According to DD-PBE0 on HSE06 geometries, the point defect Pt_{Al} in wurtzite aluminum nitride (charge +1, spin 1, about C3v symmetry, nucleus: Al with 4 N at 1.88 to 1.90 Å, 5.39 Å from the atom with the most spin, mean of 3 alike) (remark: the isotropic part lacks core polarization) has an isotropic hyperfine parameter a for ²⁷Al of -0.34 MHz and a ²⁷Al anisotropic hyperfine constant b (A∥ = a + 2b) of 0.17 MHz.
According to DD-PBE0 on HSE06 geometries, the point defect Ir_{Al} in alpha-alumina (space group R-3c) (charge -2, spin 1, about C3 symmetry, nucleus: Al with 6 O at 1.81 to 2.08 Å, 2.76 Å from the atom with the most spin, mean of 3 alike) (remark: this charge is never the stable one; the isotropic part lacks core polarization) has an isotropic hyperfine parameter a for ²⁷Al of -2.73 MHz and a ²⁷Al anisotropic hyperfine constant b (A∥ = a + 2b) of 0.80 MHz.